DFT results

## Co2Ag3Al3(010) surface in Cm, film 7.2 angstroms in thickness
DFT-HSE06 results
remark: doubtful
electron work function: 4.00 eV

## IrCu, (100) film, about 11 Å thick ({111} on the underlying cubic axes), with Al for the outermost Cu
HISS results
electron work function: 5.29 eV

## YbPb3(111) surface in Pm-3m, film 5.6 angstroms in thickness
DFT-HSE06 results
electron work function: 3.49 eV

## Y2Pd2In(100) surface in P4/mbm, film 3.8 angstroms in thickness
DFT-PBEsol results
electron work function: 3.19 eV